DFT results

We ran DFT-r2SCAN on GeMoO4 (Cmmm, No. 65) and found that its shear modulus μ is 115 GPa and its Young modulus is 301 GPa. We ran DFT-r2SCAN on Cs2KFeF6 (Fm-3m, No. 225) (remark: the magnetic order is undecided) and found that its maximum local magnetic moment is 4.03 Bohr magnetons, its magnetization is 0.32 T and its energy by which FM order is favored over the best competing order is 0.0 meV per magnetic atom. When YScAl6 (P4/mmm) is calculated with anisotropic Eliashberg theory in r²SCAN, the Tc within anisotropic Migdal-Eliashberg theory at the r2SCAN level is 0.0 K. When NaCaNi2H6 (Fm-3m, No. 225) is calculated with DFT-PBEsol, the B0 is 97 GPa. When ZnAlAsSe (Pmn21, No. 31) is calculated with r²SCAN+rVV10, the B0 is 71 GPa. We ran Boltzmann equation in r²SCAN on ZnBe4Te5 (R3m, No. 160) (temperature: 300) and found that its average lattice thermal conductivity at 300 K (r2SCAN) is 26.2 W m-1 K-1, its lowest directional κL at 300 K (r2SCAN, phonon BTE) is 15.59 W m-1 K-1, its lattice thermal conductivity anisotropy ratio κ_max/κ_min at 300 K (BTE, r2SCAN) is 2.02, its r2SCAN Boltzmann-equation mean phonon linewidth relative to frequency at 300 K is 0.45 % and its relative coherence contribution to the lattice thermal conductivity at 300 K (BTE, r2SCAN) is 0.39 %. When GaMoO4 (I41md) is calculated with r²SCAN+U, the shear modulus μ is 105 GPa and the Young modulus is 271 GPa. When SrY3Te4 (R3m, No. 160) is calculated with r²SCAN+rVV10, the atomic volume is 30.8 Å³/atom.